compound & symmetry & case & functional & remark & result \\
\hline
TiVWN3 & P-6 & - & DFT (PBEsol) & - & lowest Γ-point phonon frequency excluding acoustic modes (imaginary reported as negative) 273.9 cm-1 \\
Y4HfRu & P4/mmm & - & PET-MAD-S 1.6 (machine-learned potential) & - & lowest Γ-point phonon frequency excluding acoustic modes (imaginary reported as negative) 38.96 cm-1 \\
ordered Cd0.25Hg0.75O & Pm & - & r²SCAN+D3(BJ) & doubtful & lowest Γ-point phonon frequency excluding acoustic modes (imaginary reported as negative) 20.90 cm-1 \\
Si2CSn & Fmm2 & - & r2SCAN meta-GGA & - & lowest Γ-point phonon frequency excluding acoustic modes (imaginary reported as negative) 141.1 cm-1 \\
TaV5C3 & R3 & - & PET-MAD-S 1.6 (machine-learned potential) & - & lowest Γ-point phonon frequency excluding acoustic modes (imaginary reported as negative) 172.4 cm-1 \\
AuPS2 & Pm & - & PET-MAD-S 1.6+D3(BJ) (machine-learned potential) & - & lowest Γ-point phonon frequency excluding acoustic modes (imaginary reported as negative) 93.91 cm-1 \\
Rh2CuAl9 & P-3m1 & - & HSE12s & - & lowest Γ-point phonon frequency excluding acoustic modes (imaginary reported as negative) 63.13 cm-1 \\
K6H4IBr & C2/m & - & HSE06 hybrid DFT & - & lowest Γ-point phonon frequency excluding acoustic modes (imaginary reported as negative) 42.65 cm-1 \\
Cs2GaCl5 & I4mm & using the Cs2InCl5 cell parameters & r²SCAN+D4 & - & lowest Γ-point phonon frequency excluding acoustic modes (imaginary reported as negative) 33.07 cm-1; average electronic part of the relative permittivity 2.433; long-wavelength index of refraction (isotropic average) 1.560; birefringence (n_e − n_o) -0.036 \\
ordered Cd0.25Zn0.75O & R3m & external pressure of 3 GPa & PET-OMAD-S (machine-learned potential) & - & lowest Γ-point phonon frequency excluding acoustic modes (imaginary reported as negative) 39.12 cm-1 \\
ilmenite nickel(II) titanate & R-3 & uniaxial ε_[1-100] = +4.5%, ε_⊥ = 0 & r2SCAN meta-GGA & not the ground state & lowest Γ-point phonon frequency excluding acoustic modes (imaginary reported as negative) 177.2 cm-1 \\
1T-platinum diselenide & P-3m1 & - & rVV10 & - & lowest Γ-point phonon frequency excluding acoustic modes (imaginary reported as negative) 151.2 cm-1 \\